{"formula": "free-standing rutile (P42/mnm) TiO₂(101) slab with 6 cation layers", "case": "2×1 (50 Å²), 1×[O ⟶ 2 Cl] on each face", "xc": "LDA on r2SCAN+rVV10 geometries", "remark": "not checked against measurements", "surface energy (mean of both faces, relative to the crystal and free HCl and H2O at 0 K) [J/m2]": 0.85, "energy change from the bare film (per O replaced by 2 Cl, taking up HCl and giving off H2O, negative if favorable) [eV]": -1.600, "magnitude of the difference between its faces' vacuum levels [eV]": 0.02}
{"formula": "freestanding (0001)-oriented film of wurtzite GaN (P63mc, 7 cation layers thick)", "case": "2×2 periodicity, ion pairs adsorbed at 3 per 35 Å², OH⁻ on the positive side and H⁺ on the negative side", "xc": "r2SCAN+rVV10", "remark": "not checked against measurements", "surface energy (mean of both faces, relative to the crystal and free H2O at 0 K) [J/m2]": 0.32, "energy relative to the bulk wurtzite (P63mc) phase and free H2O at 0 K [meV per cation]": 50.0, "energy change from the bare film (per pair of charges put on the faces, taking up H2O, negative if favorable) [eV]": -4.699}
{"formula": "substrate-free cubic CeO₂ film (Fm-3m fluorite phase, (100) orientation, 6 cation layers)", "case": "per face and per 29 Å² cell: 1 O exchanged, each for 2 F", "xc": "HSE06 on r2SCAN+rVV10 geometries", "remark": "not checked against measurements", "surface energy (mean of both faces, relative to the crystal and free HF and H2O at 0 K) [J/m2]": 0.18, "energy relative to the bulk cubic (fluorite, Fm-3m) phase and free HF and H2O at 0 K [meV per cation]": 53.8, "energy change from the bare film (per O replaced by 2 F, taking up HF and giving off H2O, negative if favorable) [eV]": -2.494, "magnitude of the difference between its faces' vacuum levels [eV]": 0.01, "change in ionisation energy from the bare film (from the bulk band edge, mean of both faces) [eV]": 0.37}
{"formula": "freestanding (0001)-oriented film of wurtzite ZnO (P63mc, 7 cation layers thick)", "case": "2×2 periodicity, ion pairs adsorbed at 2 per 36 Å², OH⁻ on the positive side and H⁺ on the negative side", "xc": "r2SCAN on r2SCAN+rVV10 geometries", "remark": "not checked against measurements", "surface energy (mean of both faces, relative to the crystal and free H2O at 0 K) [J/m2]": 0.49, "energy relative to the bulk wurtzite (P63mc) phase and free H2O at 0 K [meV per cation]": 78.9, "energy change from the bare film (per pair of charges put on the faces, taking up H2O, negative if favorable) [eV]": -3.250}
{"formula": "MoSi₂", "case": "(3 3 2̄)-oriented surface, C11b structure, unreconstructed, vicinal to (110), second lowest-energy step termination in PBEsol at midway chemical potentials, least-coordinated atom Si with 5 neighbours, stoichiometric", "xc": "LDA on rescaled PBEsol geometries", "remark": "not checked against measurements", "surface energy [J/m2]": 2.69}
{"formula": "unsupported 5-cation-layer HfO₂ (111) slab cleaved from the monoclinic P21/c phase", "case": "3 HCl adsorbed on each surface per 49 Å² cell", "xc": "r2SCAN+rVV10", "remark": "not checked against measurements", "surface energy (mean of both faces, relative to the crystal and free HCl at 0 K) [J/m2]": 0.11, "energy relative to the bulk monoclinic (P21/c) phase and free HCl at 0 K [meV per cation]": 32.3}
{"formula": "free-standing (001) slab of antipolar orthorhombic (Pbca) ZrO₂ with 6 cation layers", "case": "indices based on a 10.1 × 5.3 × 5.1 Å unit cell, bare surfaces", "xc": "one-shot HSE06 on r2SCAN+rVV10 orbitals and geometries", "remark": "not checked against measurements; it may have no barrier to the lower form; only metastable", "surface energy (mean of both faces) [J/m2]": 1.67, "energy relative to the bulk monoclinic (P21/c) phase [meV per cation]": 515.3}
{"formula": "Co (202̄1)", "sg": "P6₃/mmc", "case": "miscut from (101̄1), no reconstruction, short first interlayer spacing on the terrace, second-lowest-energy step-edge termination (PBEsol), minimum coordination number 6 at Co", "xc": "LDA on rescaled PBEsol geometries", "remark": "not checked against measurements", "surface energy [J/m2]": 3.46, "experimental value": "Co (Fm-3m): mean surface energy = 2.282 J/m² (high temperature, near melting point)"}
{"formula": "vacuum-separated Hf₀.₅Zr₀.₅O₂ (101) slab containing 8 cation planes and constructed from the non-centrosymmetric orthorhombic structure (space group Pca2_1)", "case": "P along c, Hf/Zr alternating planes, ε_biax = +1.5%, +P face covered by 1 OH⁻ and −P face by 1 H⁺ per 38 Å² cell", "xc": "LDA on r2SCAN+rVV10 geometries", "remark": "not checked against measurements", "surface energy (mean of both faces, relative to the equally strained crystal and free H2O at 0 K) [J/m2]": 1.33, "energy relative to the bulk monoclinic (P21/c) phase without strain and free H2O at 0 K [meV per cation]": 471.8, "energy of the equally strained crystal that it was cut from relative to the bulk monoclinic (P21/c) phase without strain [meV per cation]": 79.1}
{"formula": "free-standing rutile (P42/mnm) SnO₂(100) slab with 6 cation layers", "case": "2×1 in-plane cell, uptake of 3 HF per face per 30 Å²", "xc": "LDA on r2SCAN+rVV10 geometries", "remark": "not checked against measurements", "surface energy (mean of both faces, relative to the crystal and free HF at 0 K) [J/m2]": -1.09, "energy relative to the bulk rutile (P42/mnm) phase and free HF at 0 K [meV per cation]": -343.6, "energy change from the bare film (per HF taken up, negative if favorable) [eV]": -1.659}
{"formula": "TiN (153)", "sg": "Fm3̄m", "case": "stepped surface vicinal to Ti-ended (111), unreconstructed, first excited edge termination in PBEsol at mid-range μ, 2-fold coordinated Ti as least-coordinated atom, stoichiometric edge", "xc": "LDA on rescaled PBEsol geometries", "remark": "not checked against measurements", "surface energy (chemical potentials midway between the pure elements' limits) [J/m2]": 4.18}
{"formula": "WSi₂", "case": "(4 3 1̄)-oriented surface, C11b structure, unreconstructed, vicinal to (110), lowest-energy step termination in PBEsol at midway chemical potentials, least-coordinated atom Si with 5 neighbours, stoichiometric", "xc": "DFT (PBEsol)", "remark": "not checked against measurements", "surface energy [J/m2]": 2.64}